Simulation summary

DD-PBE0 on HSE06 geometries run on monoclinic HfO2 (space group P21/c), Se on O's site, charge +3, spin 1/2, on the O site with 3 Hf at a mean 2.08 Å, about C1 symmetry, nucleus: Se with 2 O at 1.93 to 1.98 Å and 3 Hf at 2.55 to 2.83 Å, part of the defect and with the most spin (remark: this charge is never the stable one) finished: Voronoi spin population of the atom = 0.465 electrons
r²SCAN on HSE06 geometries run on Si, complex of a substitutional bismuth impurity and a vacancy, charge +1, spin 1, about Cs symmetry, nucleus: Si with 4 Si at 2.35 to 2.36 Å, 5.89 Å from the atom with the most spin, mean of 2 alike (remark: the ground state is unsure) finished: Voronoi spin population of the atom = 0.015 electrons